Calculated properties

β-Si3N4 (P63/m), C on N's site next to P on Si's site, charge +1, spin 1/2, on the N site with 3 Si at a mean 1.73 Å, about Cs symmetry, nucleus: P with 3 N at 1.66 Å and 1 C at 1.74 Å, part of the defect, 1.74 Å from the atom with the most spin by DD-PBE0 on HSE06 geometries → net spin on the atom (in its Voronoi cell) 0.029 electrons
diamond cubic Si (Fd-3m), substitutional Fe impurity, charge +1, spin 3/2, about Cs symmetry, nucleus: Si with 3 Si at 2.35 Å and 1 Fe at 2.43 Å, 2.43 Å from the atom with the most spin by r²SCAN on HSE06 geometries (remark: not fully relaxed; another electronic state than HSE06's; may be spin-contaminated; sensitive to the k-mesh) → net spin on the atom (in its Voronoi cell) -0.041 electrons
monoclinic HfO2 (P2_1/c), substitutional As on the O site, charge +2, spin 1/2, on the O site with 3 Hf at a mean 2.08 Å, about C1 symmetry, nucleus: Hf with 6 O at 2.04 to 2.19 Å and 1 As at 2.56 Å, 2.56 Å from the atom with the most spin by PBEsol on HSE06 geometries (remark: this charge is never the stable one) → net spin on the atom (in its Voronoi cell) 0.055 electrons
4H-SiC, vacant C site neighboring substitutional P on the C site, 4H polytype, charge 0, spin 1/2, on the hexagonal site of C and the quasi-cubic site of C, about Cs symmetry, nucleus: Si with 3 C at 1.90 to 1.92 Å, with the most spin, mean of 2 alike by r²SCAN on HSE06 geometries (remark: this charge is never the stable one) → net spin on the atom (in its Voronoi cell) 0.227 electrons
α-quartz SiO2 (P3221), As on Si's site next to a vacancy of Si, charge 0, spin 1/2, about C1 symmetry, nucleus: Si with 4 O at 1.61 to 1.62 Å, 3.12 Å from the atom with the most spin by r²SCAN on HSE06 geometries → net spin on the atom (in its Voronoi cell) 0.000 electrons